Relaxed structures from a DFT study of interstitial Li at the threading edge (a-type) dislocation in AlN (P63mc)

They can include metastable forms and reference structures, such as a clean host or a free molecule. Learned potentials proposed many of the starting structures, and made any amorphous part.

The defect in the dipole's cell (Al340LiN340, charge -2, net moment 1 μB), relaxed in r2SCAN:
681
Lattice="26.4386 0 -0.0002 1.6211 26.9622 -0.0001 0 0 9.9566" pbc="T T T"
Al 14.877 13.996 0
Al 16.402 16.673 0.006
Al 13.462 16.856 0.003
Al 20.884 19.149 0.008
Al 18.018 19.333 0.018
Al 15.045 19.513 0.011
Al 12.023 19.628 0.001
Al 16.84 22.12 0.004
Al 13.69 22.264 0.002
Al 20.029 21.799 0.052
N 23.604 18.87 1.718
N 8.983 9.048 1.825
N 22.176 16.244 1.836
N 25.11 16.378 1.827
N 1.547 16.673 1.849
N 26.409 19.33 1.818
N 24.557 21.991 1.754
N 27.577 22.091 1.846
N 22.193 0.14 1.892
N 18.92 0.152 1.904
N 15.596 0.341 1.907
N 25.526 0.295 1.886
N 2.401 0.454 1.888
N 5.707 0.614 1.895
N 12.272 0.557 1.905
N 8.986 0.671 1.902
N 20.568 2.803 1.896
N 23.805 2.828 1.893
N 17.33 2.876 1.902
N 0.653 2.956 1.892
N 3.968 3.122 1.895
N 14.03 3.055 1.906
N 7.325 3.316 1.902
N 10.674 3.287 1.906
N 19.011 5.503 1.897
N 22.184 5.473 1.892
N 25.373 5.524 1.892
N 15.812 5.614 1.905
N 2.168 5.659 1.896
N 12.532 5.83 1.913
N 5.468 5.874 1.906
N 8.979 6.242 1.936
N 20.658 8.181 1.887
N 23.719 8.185 1.882
N 17.617 8.267 1.891
N 26.772 8.28 1.881
N 14.628 8.44 1.89
N 3.336 8.466 1.877
N 11.752 8.718 1.865
N 6.208 8.755 1.856
N 19.207 10.945 1.883
N 22.187 10.886 1.874
N 25.171 10.945 1.869
N 1.684 11.117 1.87
N 16.267 11.116 1.888
N 13.367 11.348 1.882
N 4.587 11.368 1.869
N 7.486 11.609 1.86
N 10.479 11.599 1.865
N 20.708 13.612 1.87
N 23.663 13.605 1.853
N 17.794 13.795 1.886
N 26.597 13.765 1.855
N 3.061 14.016 1.865
N 14.887 14.014 1.889
N 5.988 14.223 1.867
N 11.968 14.218 1.88
N 8.98 14.291 1.873
N 19.302 16.458 1.879
N 16.401 16.688 1.895
N 4.484 16.867 1.863
N 13.466 16.872 1.89
N 7.472 16.967 1.874
N 10.48 16.969 1.882
N 20.863 19.135 1.918
N 17.991 19.346 1.901
N 2.918 19.509 1.851
N 15.032 19.527 1.897
N 5.928 19.625 1.871
N 12.019 19.635 1.891
N 8.974 19.669 1.882
N 16.83 22.117 1.901
N 4.26 22.231 1.869
N 7.402 22.318 1.882
N 10.543 22.33 1.892
N 13.682 22.262 1.9
N 22.182 24.358 1.899
N 18.761 24.585 1.909
N 25.621 24.618 1.876
N 2.482 24.762 1.874
N 15.442 24.816 1.908
N 5.743 24.904 1.884
N 8.974 24.98 1.893
N 12.194 24.952 1.901
N 20.067 21.854 1.983
Li 23.554 20.584 2.324
Al 23.672 15.386 2.444
Al 22.218 18.009 2.431
Al 25.065 18.171 2.405
Al 1.481 18.476 2.438
Al 26.058 21.119 2.402
Al 2.723 21.288 2.445
Al 24.011 23.609 2.422
Al 27.307 23.855 2.434
Al 22.184 1.942 2.471
Al 18.941 1.961 2.477
Al 15.65 2.135 2.482
Al 25.474 2.073 2.471
Al 2.341 2.236 2.472
Al 5.673 2.411 2.475
Al 12.32 2.355 2.483
Al 8.994 2.479 2.479
Al 20.59 4.6 2.479
Al 23.786 4.623 2.476
Al 0.578 4.74 2.477
Al 17.391 4.673 2.483
Al 14.137 4.844 2.488
Al 3.855 4.903 2.48
Al 7.226 5.105 2.499
Al 10.793 5.07 2.51
Al 19.11 7.3 2.485
Al 22.188 7.27 2.48
Al 25.274 7.32 2.478
Al 1.905 7.446 2.481
Al 16.058 7.41 2.49
Al 4.902 7.633 2.485
Al 13.064 7.598 2.493
Al 7.718 7.933 2.496
Al 10.228 7.907 2.496
Al 20.682 9.976 2.481
Al 23.695 9.98 2.475
Al 17.689 10.066 2.488
Al 26.696 10.077 2.474
Al 14.741 10.242 2.488
Al 3.216 10.262 2.475
Al 6.114 10.526 2.476
Al 11.84 10.497 2.483
Al 8.979 10.746 2.478
Al 19.21 12.737 2.485
Al 22.186 12.674 2.471
Al 25.167 12.736 2.463
Al 1.672 12.913 2.466
Al 16.281 12.919 2.488
Al 13.37 13.141 2.487
Al 4.58 13.156 2.471
Al 7.497 13.358 2.48
Al 10.458 13.351 2.485
Al 20.698 15.391 2.478
Al 17.795 15.594 2.491
Al 26.607 15.556 2.45
Al 3.062 15.812 2.46
Al 14.886 15.812 2.492
Al 5.998 15.998 2.473
Al 11.952 15.994 2.489
Al 8.976 16.062 2.482
Al 19.363 18.243 2.505
Al 16.465 18.487 2.499
Al 4.443 18.653 2.462
Al 7.458 18.749 2.474
Al 13.501 18.66 2.492
Al 10.489 18.751 2.484
Al 18.323 21.11 2.51
Al 15.216 21.309 2.491
Al 5.846 21.409 2.463
Al 12.095 21.42 2.483
Al 8.973 21.454 2.475
Al 20.393 23.631 2.492
Al 17.043 23.886 2.49
Al 4.14 24.01 2.455
Al 13.787 24.046 2.483
Al 7.371 24.104 2.468
Al 10.576 24.118 2.477
Al 22.181 26.195 2.464
Al 18.842 26.376 2.48
Al 25.517 26.371 2.464
Al 2.396 26.536 2.462
Al 15.514 26.603 2.483
Al 5.702 26.691 2.467
Al 12.229 26.747 2.479
Al 8.975 26.775 2.474
Al 21.204 20.66 3.062
N 22.915 20.729 4.1
N 7.688 7.841 4.346
N 10.26 7.82 4.35
N 8.978 10.715 4.335
N 25.176 12.715 4.349
N 23.664 15.361 4.324
N 26.606 15.545 4.336
N 3.074 15.788 4.349
N 22.101 17.972 4.3
N 25.021 18.176 4.288
N 1.474 18.452 4.328
N 25.997 21.095 4.329
N 18.935 1.99 4.39
N 22.187 1.967 4.384
N 25.475 2.099 4.38
N 15.644 2.166 4.394
N 2.343 2.267 4.382
N 5.677 2.44 4.39
N 12.31 2.387 4.398
N 8.993 2.505 4.394
N 20.592 4.613 4.383
N 23.787 4.639 4.38
N 17.392 4.69 4.389
N 0.575 4.758 4.38
N 3.85 4.926 4.386
N 14.137 4.866 4.395
N 7.236 5.135 4.396
N 10.766 5.109 4.4
N 19.113 7.296 4.378
N 22.189 7.268 4.374
N 25.271 7.319 4.37
N 1.891 7.439 4.368
N 16.069 7.399 4.379
N 4.87 7.609 4.363
N 13.092 7.572 4.373
N 17.681 10.045 4.376
N 20.679 9.961 4.37
N 23.698 9.966 4.364
N 26.701 10.062 4.362
N 3.22 10.242 4.362
N 14.732 10.217 4.377
N 6.118 10.496 4.355
N 11.834 10.467 4.364
N 22.183 12.65 4.357
N 19.193 12.707 4.371
N 1.685 12.894 4.354
N 16.258 12.885 4.378
N 4.595 13.131 4.357
N 13.351 13.113 4.375
N 7.504 13.336 4.354
N 10.447 13.328 4.36
N 20.671 15.351 4.357
N 17.757 15.546 4.378
N 14.86 15.783 4.381
N 6.006 15.98 4.357
N 8.973 16.047 4.365
N 11.936 15.975 4.373
N 19.264 18.167 4.379
N 16.418 18.457 4.387
N 4.442 18.641 4.354
N 13.479 18.644 4.383
N 7.456 18.741 4.366
N 10.48 18.742 4.375
N 18.209 21.106 4.398
N 2.703 21.29 4.354
N 15.177 21.312 4.396
N 5.841 21.413 4.368
N 12.082 21.424 4.387
N 8.968 21.458 4.377
N 20.39 23.631 4.405
N 23.951 23.681 4.351
N 17.03 23.916 4.407
N 27.304 23.879 4.353
N 4.142 24.031 4.368
N 7.373 24.121 4.378
N 10.574 24.134 4.386
N 13.779 24.067 4.395
N 22.166 26.236 4.388
N 18.834 26.409 4.395
N 25.512 26.394 4.379
N 2.4 26.567 4.374
N 15.504 26.639 4.397
N 5.706 26.719 4.38
N 8.977 26.798 4.386
N 12.224 26.772 4.392
Al 23.463 19.072 4.813
Al 24.209 21.839 4.816
Al 12.545 5.836 4.949
Al 5.45 5.881 4.94
Al 8.979 6.297 4.866
Al 8.98 8.99 4.948
Al 26.594 13.772 4.949
Al 22.167 16.265 4.945
Al 25.067 16.423 4.92
Al 1.533 16.664 4.938
Al 26.336 19.311 4.903
Al 2.878 19.498 4.944
Al 27.482 22.08 4.925
Al 22.16 24.37 4.947
Al 25.572 24.574 4.932
Al 2.457 24.768 4.945
Al 22.19 0.145 4.953
Al 18.916 0.167 4.961
Al 25.511 0.299 4.955
Al 15.6 0.359 4.971
Al 2.392 0.473 4.957
Al 5.704 0.632 4.96
Al 12.273 0.577 4.97
Al 8.986 0.686 4.965
Al 20.57 2.812 4.963
Al 23.804 2.84 4.958
Al 17.332 2.891 4.966
Al 0.646 2.972 4.959
Al 3.962 3.144 4.959
Al 14.033 3.075 4.966
Al 7.324 3.337 4.956
Al 10.675 3.311 4.96
Al 19.017 5.508 4.966
Al 22.185 5.48 4.963
Al 25.367 5.534 4.959
Al 15.824 5.621 4.964
Al 2.153 5.669 4.956
Al 20.66 8.179 4.968
Al 23.717 8.186 4.964
Al 17.622 8.259 4.973
Al 26.766 8.279 4.962
Al 14.636 8.424 4.974
Al 3.325 8.455 4.964
Al 6.209 8.72 4.958
Al 11.748 8.684 4.964
Al 19.204 10.935 4.974
Al 22.188 10.883 4.966
Al 25.173 10.943 4.959
Al 1.687 11.11 4.96
Al 16.26 11.098 4.976
Al 4.595 11.35 4.961
Al 13.356 11.326 4.973
Al 7.494 11.582 4.965
Al 10.466 11.571 4.969
Al 20.704 13.604 4.97
Al 23.662 13.612 4.952
Al 17.78 13.772 4.979
Al 3.067 14.002 4.954
Al 14.874 13.993 4.978
Al 5.995 14.207 4.963
Al 11.954 14.199 4.975
Al 8.977 14.277 4.968
Al 19.281 16.422 4.992
Al 16.392 16.667 4.983
Al 4.479 16.855 4.956
Al 13.457 16.856 4.98
Al 7.469 16.958 4.966
Al 10.475 16.958 4.974
Al 20.762 19.059 5.046
Al 17.968 19.323 4.998
Al 15.025 19.516 4.99
Al 5.912 19.62 4.96
Al 12.014 19.629 4.98
Al 8.967 19.666 4.97
Al 16.798 22.122 5.01
Al 4.227 22.234 4.95
Al 7.391 22.323 4.963
Al 10.539 22.335 4.972
Al 13.675 22.267 4.983
Al 18.775 24.59 4.993
Al 15.448 24.835 4.979
Al 5.733 24.917 4.956
Al 8.972 24.992 4.965
Al 12.196 24.965 4.972
Al 19.918 21.778 5.053
N 23.551 19.014 6.706
N 11.751 8.718 6.844
N 6.207 8.755 6.835
N 8.983 9.049 6.804
N 25.171 10.947 6.847
N 1.681 11.121 6.849
N 4.586 11.369 6.847
N 7.485 11.609 6.838
N 10.478 11.599 6.843
N 20.71 13.615 6.849
N 23.663 13.608 6.831
N 26.588 13.779 6.834
N 3.058 14.018 6.842
N 5.986 14.224 6.846
N 22.187 16.247 6.809
N 25.08 16.413 6.797
N 1.536 16.677 6.826
N 4.478 16.868 6.842
N 26.383 19.324 6.784
N 2.899 19.508 6.829
N 5.92 19.625 6.849
N 24.249 21.843 6.761
N 27.502 22.079 6.821
N 4.238 22.227 6.848
N 25.584 24.551 6.846
N 22.188 0.129 6.871
N 18.917 0.161 6.881
N 25.515 0.274 6.866
N 2.397 0.448 6.867
N 15.59 0.353 6.886
N 5.705 0.612 6.874
N 12.27 0.559 6.884
N 8.985 0.67 6.881
N 20.57 2.803 6.874
N 23.804 2.824 6.871
N 0.649 2.949 6.871
N 17.33 2.879 6.881
N 3.967 3.12 6.874
N 14.028 3.059 6.884
N 7.324 3.315 6.88
N 10.673 3.288 6.884
N 19.012 5.503 6.876
N 22.185 5.473 6.871
N 25.372 5.523 6.87
N 15.811 5.615 6.883
N 2.166 5.657 6.874
N 12.531 5.831 6.891
N 5.467 5.874 6.884
N 8.979 6.242 6.915
N 20.658 8.182 6.865
N 23.719 8.185 6.861
N 17.617 8.267 6.87
N 26.771 8.281 6.859
N 14.628 8.44 6.868
N 3.334 8.467 6.856
N 19.208 10.947 6.862
N 22.187 10.887 6.852
N 16.267 11.116 6.867
N 13.366 11.348 6.86
N 17.793 13.795 6.867
N 14.886 14.013 6.867
N 11.967 14.217 6.859
N 8.978 14.291 6.851
N 19.297 16.46 6.873
N 16.397 16.687 6.872
N 13.463 16.871 6.868
N 7.469 16.968 6.852
N 10.478 16.968 6.861
N 20.861 19.105 6.855
N 17.981 19.348 6.883
N 15.026 19.524 6.878
N 12.015 19.635 6.87
N 8.97 19.669 6.861
N 19.909 21.938 6.864
N 16.809 22.112 6.903
N 7.395 22.316 6.861
N 10.538 22.33 6.871
N 13.674 22.261 6.882
N 22.162 24.36 6.877
N 18.744 24.624 6.902
N 2.469 24.749 6.853
N 15.438 24.82 6.886
N 5.738 24.901 6.863
N 8.972 24.979 6.872
N 12.192 24.952 6.88
Al 22.186 1.936 7.449
Al 25.468 2.061 7.449
Al 22.186 12.675 7.449
Al 25.166 12.737 7.442
Al 1.666 12.92 7.443
Al 4.577 13.157 7.449
Al 23.67 15.386 7.428
Al 26.587 15.575 7.424
Al 3.053 15.815 7.439
Al 22.164 18.004 7.403
Al 25.033 18.199 7.371
Al 1.462 18.477 7.418
Al 4.432 18.655 7.439
Al 22.988 20.606 7.439
Al 25.977 21.083 7.37
Al 2.687 21.286 7.419
Al 5.834 21.408 7.44
Al 23.942 23.608 7.404
Al 27.295 23.844 7.421
Al 4.134 24.007 7.435
Al 7.368 24.103 7.447
Al 22.167 26.194 7.443
Al 25.503 26.336 7.436
Al 2.392 26.527 7.44
Al 5.7 26.688 7.446
Al 18.941 1.965 7.455
Al 15.647 2.142 7.461
Al 2.338 2.232 7.451
Al 5.672 2.41 7.454
Al 12.319 2.357 7.461
Al 8.993 2.479 7.458
Al 20.592 4.599 7.457
Al 23.786 4.62 7.454
Al 0.576 4.736 7.455
Al 17.391 4.675 7.461
Al 14.136 4.847 7.466
Al 3.853 4.902 7.458
Al 7.225 5.105 7.477
Al 10.792 5.071 7.489
Al 19.11 7.301 7.463
Al 22.189 7.27 7.458
Al 25.274 7.32 7.457
Al 1.904 7.446 7.459
Al 16.058 7.41 7.469
Al 4.901 7.634 7.463
Al 13.063 7.599 7.471
Al 7.718 7.934 7.474
Al 10.228 7.907 7.474
Al 20.682 9.977 7.46
Al 23.696 9.981 7.453
Al 17.689 10.066 7.466
Al 26.695 10.078 7.452
Al 14.741 10.243 7.466
Al 3.213 10.264 7.453
Al 6.113 10.526 7.454
Al 11.839 10.498 7.461
Al 8.978 10.746 7.456
Al 19.211 12.739 7.463
Al 16.281 12.919 7.467
Al 13.369 13.14 7.465
Al 7.495 13.359 7.458
Al 10.457 13.351 7.463
Al 20.701 15.396 7.455
Al 17.794 15.598 7.473
Al 14.885 15.812 7.469
Al 5.993 15.999 7.452
Al 11.95 15.994 7.467
Al 8.973 16.062 7.46
Al 19.385 18.281 7.483
Al 16.468 18.488 7.477
Al 7.452 18.749 7.453
Al 13.499 18.658 7.47
Al 10.486 18.75 7.462
Al 18.377 21.12 7.47
Al 15.213 21.306 7.472
Al 12.092 21.42 7.463
Al 8.968 21.454 7.453
Al 20.366 23.583 7.453
Al 17.047 23.885 7.462
Al 13.787 24.046 7.461
Al 10.575 24.118 7.456
Al 18.837 26.394 7.461
Al 15.514 26.606 7.461
Al 12.228 26.747 7.458
Al 8.975 26.774 7.452
N 25.06 18.16 9.236
N 25.271 7.318 9.348
N 1.891 7.438 9.346
N 4.87 7.608 9.341
N 7.688 7.841 9.325
N 10.26 7.821 9.328
N 20.679 9.962 9.348
N 23.698 9.966 9.342
N 26.702 10.061 9.34
N 3.221 10.242 9.34
N 6.119 10.495 9.333
N 11.835 10.467 9.343
N 8.978 10.715 9.313
N 19.196 12.712 9.349
N 22.185 12.651 9.335
N 25.178 12.713 9.327
N 1.687 12.892 9.331
N 4.596 13.131 9.335
N 7.505 13.336 9.332
N 10.449 13.328 9.338
N 20.686 15.357 9.332
N 23.675 15.359 9.308
N 26.612 15.541 9.308
N 3.077 15.788 9.327
N 6.008 15.98 9.335
N 8.975 16.047 9.343
N 22.143 17.968 9.272
N 1.486 18.451 9.308
N 4.447 18.642 9.331
N 7.459 18.742 9.344
N 23.009 20.68 9.262
N 26.027 21.085 9.27
N 2.709 21.291 9.324
N 5.844 21.413 9.344
N 23.952 23.673 9.319
N 27.305 23.877 9.336
N 4.143 24.031 9.346
N 25.512 26.387 9.347
N 18.936 1.99 9.369
N 22.188 1.966 9.361
N 25.474 2.098 9.356
N 15.644 2.166 9.373
N 2.343 2.266 9.359
N 5.677 2.439 9.368
N 12.311 2.386 9.376
N 8.993 2.504 9.373
N 20.592 4.614 9.362
N 23.787 4.638 9.358
N 17.392 4.69 9.367
N 0.575 4.758 9.358
N 3.85 4.926 9.364
N 14.137 4.866 9.373
N 7.236 5.135 9.374
N 10.767 5.109 9.379
N 19.114 7.296 9.356
N 22.189 7.268 9.352
N 16.07 7.4 9.357
N 13.093 7.573 9.351
N 17.682 10.047 9.354
N 14.734 10.219 9.355
N 16.264 12.892 9.357
N 13.353 13.115 9.353
N 17.776 15.566 9.36
N 14.869 15.787 9.36
N 11.94 15.976 9.351
N 19.351 18.226 9.371
N 16.455 18.466 9.37
N 13.493 18.645 9.363
N 10.486 18.742 9.354
N 18.318 21.123 9.398
N 15.206 21.308 9.379
N 12.092 21.422 9.366
N 8.972 21.458 9.356
N 20.404 23.605 9.403
N 17.038 23.917 9.382
N 7.374 24.121 9.356
N 10.576 24.133 9.364
N 13.784 24.065 9.374
N 22.166 26.232 9.367
N 18.84 26.412 9.38
N 2.4 26.566 9.351
N 15.507 26.637 9.376
N 5.707 26.719 9.358
N 8.977 26.798 9.365
N 12.225 26.771 9.371
Al 8.979 6.297 9.844
Al 22.193 0.144 9.929
Al 18.921 0.168 9.942
Al 25.51 0.298 9.931
Al 15.601 0.358 9.95
Al 2.393 0.473 9.935
Al 5.705 0.632 9.939
Al 12.275 0.575 9.947
Al 8.987 0.685 9.943
Al 20.571 2.812 9.941
Al 23.805 2.84 9.936
Al 17.332 2.891 9.945
Al 0.646 2.971 9.936
Al 3.962 3.143 9.937
Al 14.034 3.075 9.945
Al 7.324 3.337 9.934
Al 10.675 3.311 9.938
Al 19.018 5.508 9.944
Al 22.186 5.48 9.941
Al 25.367 5.534 9.937
Al 15.824 5.622 9.943
Al 2.153 5.669 9.934
Al 12.545 5.836 9.927
Al 5.45 5.881 9.918
Al 20.66 8.18 9.947
Al 23.717 8.186 9.942
Al 26.766 8.278 9.94
Al 3.326 8.455 9.942
Al 6.21 8.72 9.936
Al 11.749 8.684 9.943
Al 8.98 8.99 9.926
Al 22.188 10.883 9.944
Al 25.174 10.942 9.938
Al 1.688 11.109 9.937
Al 4.595 11.349 9.939
Al 7.494 11.582 9.943
Al 10.467 11.572 9.947
Al 20.708 13.61 9.948
Al 23.666 13.609 9.932
Al 26.597 13.77 9.926
Al 3.068 14.001 9.932
Al 5.996 14.207 9.94
Al 8.978 14.277 9.946
Al 22.181 16.267 9.93
Al 25.081 16.418 9.907
Al 1.537 16.663 9.916
Al 4.481 16.856 9.933
Al 7.471 16.959 9.944
Al 23.53 19.004 9.885
Al 26.35 19.311 9.886
Al 2.886 19.5 9.921
Al 5.916 19.621 9.937
Al 8.971 19.665 9.948
Al 24.305 21.848 9.897
Al 27.492 22.077 9.904
Al 4.231 22.234 9.927
Al 7.394 22.323 9.94
Al 10.545 22.334 9.95
Al 22.183 24.367 9.928
Al 18.777 24.59 9.95
Al 25.573 24.573 9.926
Al 2.46 24.769 9.926
Al 5.735 24.918 9.935
Al 8.974 24.991 9.943
Al 12.199 24.963 9.95
Al 17.622 8.261 9.951
Al 14.636 8.426 9.953
Al 19.205 10.939 9.952
Al 16.262 11.102 9.954
Al 13.357 11.328 9.952
Al 17.788 13.784 9.955
Al 11.956 14.199 9.953
Al 19.31 16.453 9.952
Al 10.477 16.958 9.952
Al 15.453 24.831 9.954
